DFT results

Cu replacing Ni at the (111) twin boundary in NiSi with the MnP structure, Γ = 1/1.14 atoms/nm²; PBEsol (remark: not checked against measurements); minimum segregation energy over all sites, relative to a substitutional site in bulk NiSi (negative if bound) -0.52 eV
In-Ga-Zn oxide (amorphous, 1:3:6 metal atomic ratio), Ga atom (with a share of the trapped electrons; neighbours O at 1.88, 1.90 and 1.94 Å; nearest metal Zn at 2.53 Å; 1.61 Å from the defect) at an O vacancy (charge 0; the missing O was bonded to 1 Ga and 3 Zn; nearest metals Ga at 1.6 Å, Zn at 1.6 Å, Zn at 2.1 Å, Zn at 2.4 Å and Ga at 3.4 Å); LAK on r2SCAN geometries (remark: such values missed their lab check; a learned potential made the glass); ⁷¹Ga quadrupole coupling constant (C_Q) -12.4 MHz; electric field gradient asymmetry parameter 0.35
β-Si₃N₄(0001) with 6.0 × 10¹⁴ NH₂/cm² and 6.0 × 10¹⁴ NH/cm², etch step (*N)2Si(OH)2 + HF(g) → (*N)SiF(OH)2 + *NH (HF breaking the Si-N back bond; once the site has reacted with 1 H2O; the site also has a dative bond to *NH2), 1.50 nm² surface cell; r2SCAN+rVV10 (remark: includes the relief of any strain from the step before; other bonds change too); change in outward dipole moment per cell from the initial surface to the adsorbed products -0.03 e Å
TiN(111) where the next N layer is entirely NH, reaction N-H* + GaMe3 → N-GaMe2* + CH4 (first ligand exchange), 0.93 nm² surface cell; r2SCAN+rVV10; net Bader charge of the reacting Ga atom at the saddle point 1.45 e; net Bader charge of the reacting C atom at the saddle point -0.38 e
amorphous Ga2O3, O atom (bonded to 3 Ga; 3.43 Å from the defect) at interstitial H (charge -1; as H on metal; nearest metals Ga at 1.5 Å, Ga at 2.5 Å, Ga at 2.8 Å, Ga at 3.2 Å and Ga at 3.4 Å); LAK on r2SCAN geometries (remark: such values missed their lab check; a learned potential made the glass; usually not the lowest form at this charge); C_Q(¹⁷O) 5.10 MHz
amorphous ternary oxide containing indium and gallium in a mole ratio of 1 to 5, O atom (bonded to 3 Ga at 1.81 to 1.93 Å), defect-free quenched configuration #4; r²SCAN (remark: such values missed their lab check; a learned potential made the glass); C_Q(¹⁷O) 4.25 MHz; electric field gradient asymmetry parameter 0.62
SiO₂(0001) (α-quartz, 9.7 F per nm²) after adsorbing 0.7 HF per nm², 1.44 nm² surface cell; r2SCAN+rVV10 (remark: a rebuilt layer, which a real surface needn't reach); vacuum-referenced VBM of the slab's upper half -9.10 eV; LUMO energy of the top half of the slab with respect to the vacuum level -2.02 eV
H interstitial near the interfaces of ZrO₂ on SiO₂ on Si(001), 2.4 Å into amorphous ZrO₂ from interface 2 = first SiO₂/ZrO₂ boundary, +1 state bonded to 1 O, -1 state bonded to 2 Zr; r²SCAN (remark: one site in one model; not converged with the cell's size; the same calculation in HSE06 missed its lab check); ε(+1/-1) − E_VBM, Si 0.37 eV
Si(111), with one H on each top Si atom, after 7.8 exchanges per nm² of H for Cl, one impact of a neutral 25 eV Ar atom, incident along the normal, on a line that passes 1.72 Å from Cl 2.1 Å above the top and 1.72 Å from Si at the top, slab at 0 K, at the moment of the greatest force on the projectile; r2SCAN+rVV10 on r2SCAN geometries (remark: not checked against measurements; one trajectory, not a mean); system potential energy measured from that of the unperturbed target and the free projectile 5.38 eV
gas-phase reaction Sn(CH₃)(OH)₃ + H₂O → Sn(OH)₄ + CH₄; ωB97X-D3(BJ); length of the new tin–oxygen bond in the first reaction product 1.94 angstrom; Mayer bond order between the newly bonded Sn and O atoms in the first product 1.00; Hirshfeld stockholder charge on the first product's tin atom 0.82 e; H-C distance (new bond, second product) 1.10 angstrom; Mayer bond index for the H-C bond formed in the second product 1.00
Ir(111)-(2×2) with 0.25 ML of O in fcc sites, C atom (bonded to 3 H and Si) of intact adsorbed SiMeCl3, surface concentration Γ = 0.98 nm⁻²; r2SCAN on r2SCAN+rVV10 geometries (remark: at best metastable, as a reacted form is lower); ground-state partial charge on C from Bader analysis -0.78 e; Bader charge on C in the core-hole state, including the charge of the hole -1.45 e; Bader electron gain ΔN of the adsorbate in response to core ionization (overestimates the transferred charge) 0.26
gas-phase reaction Zn(C2H5)2 → Zn(CH3CH) + C2H6; r2SCAN-D4//PBE0-D3(BJ) (remark: not checked against measurements); molar reaction enthalpy at 298 K 230.0 kJ/mol
second transition state in the aqueous cleavage of the Ge-Ge bond of Ge(OH)2F-GeH3 (a cluster model of germanium) by water, 3 further explicit waters, in pure water, associative path; at this point: Ge-Ge breaks; ωB97M-V/SMD//B3LYP-D4; bond order (Wiberg) of the Ge–Ge linkage to the departing fragment 0.09; charge of the central Ge in Knizia's intrinsic atomic orbital scheme 1.83 e; partial charge on the leaving germanium from intrinsic atomic orbital analysis -0.35 e
α-Al2O3 (space group R-3c), C on Al's site next to a vacancy of O, net spin 1 μB at charge 0 and 2 μB at charge -1; r²SCAN (remark: it has rearranged away from the named sites; one charge is never the lowest (negative U); the same atoms are lower as another defect; this method missed its lab check); (0/−) charge transition level above the VBM 3.52 eV; (0/−) charge transition level below the CBM 3.63 eV
the aqueous cleavage of the Si-Si bond of SiHF-Si on an edge of a ten-atom cage cut from silicon and capped with H, as on a (100) face (a cluster model of silicon) by water (helped by NH3), 3 further explicit waters, etchant at 1 mol/L, associative path; r2SCAN-D4/SMD//B3LYP-D4 (remark: this method missed its lab check); ΔG of the reactant complex vs. separated reactants (25 °C) 27.9 kJ/mol; free energy of TS1 (Si–O formation with H transfer) relative to the isolated reactants at 25 °C 23.4 kJ/mol; Gibbs free energy at 25 °C of adduct intermediate Int1 referenced to the infinitely separated reactants 7.5 kJ/mol; free energy of intermediate 2, with the bond cleaved and a new group on the centre, relative to the isolated reactants at 25 °C 13.9 kJ/mol; ΔG(TS3, H transfer) vs. separated reactants at 25 °C 7.7 kJ/mol; Gibbs free energy of the product complex relative to the separated reactants at 25 °C -65.7 kJ/mol
Mg-doped monoclinic ZrO₂ (P21/c) with 3.12% of cation sites doped, charge-compensating O vacancies on 1.56% of O sites and uncompensated O vacancies on a further 3.12%, 0 GPa, Zr₃₁MgO₆₁ quasirandom supercell, single configuration; r2SCAN+rVV10 (remark: not checked against measurements); calculated band gap (counting any defect levels) 0.98 eV